Formula	Symmetry	System	Theory	Remark	Result
W	Im-3m	ordered alloy with Mn on 1 of 16 W sites, neutral W15Mn cell of symmetry Pm-3m, in tension along [100], other stresses relaxed	r2SCAN	not checked against measurements; earlier instabilities weren't tested	ideal tensile strength (first peak of the true stress) 29.4 GPa; engineering tensile strain at the peak stress 15 %; change in the ideal tensile strength from the pure host's -9.0 %
solid Fe(C9H10BN6)2 (C9H10BN6 has SMILES c1cnn([BH-](n2cccn2)n2cccn2)c1)	-	molecular crystal, space group P42/ncm, 4 formula units per primitive cell	rev-vdW-DF2	this method missed its lab check on differences between like compounds; this functional's sublimation energies depend on the pseudopotentials	static sublimation energy (no vibrations) 140.1 kJ/mol; sublimation enthalpy at 298 K 136.2 kJ/mol; energy to separate the crystal into unrelaxed molecules 142.0 kJ/mol; energy change of a free molecule on relaxing from its shape in the crystal -1.9 kJ/mol
a-InGaO (In:Ga = 2:1)	-	O atom (bonded to 2 In and 1 Ga; 3.06 Å from the defect) at an O vacancy holding one H (charge -1; as H on metal; the missing O was bonded to 2 In and 1 Ga; nearest metals Ga at 1.9 Å, In at 2.1 Å, In at 2.3 Å, In at 3.2 Å and Ga at 3.3 Å)	HSE06 on r²SCAN geometries	such values missed their lab check; a learned potential made the glass; metals trap two of the electrons, and in HSE06 such forms are almost never as stable as charge +1	quadrupole coupling C_Q of ¹⁷O 4.18 MHz
Si	Fd-3m	interstitial Be at the 90° Shockley partial, Burgers vector 1/6⟨112⟩, line along ⟨110⟩, glide plane (111), core structure: glide set, with the double-period reconstruction, one defect per 15.4 Å of line	HSE06 on r²SCAN geometries	the same calculation in r2SCAN missed its lab check	binding energy to the dislocation (positive if they attract, Fermi level 0.09 eV above the valence band) 0.56 eV; binding energy to the dislocation (positive if they attract, Fermi level 0.97 eV above the valence band) 0.98 eV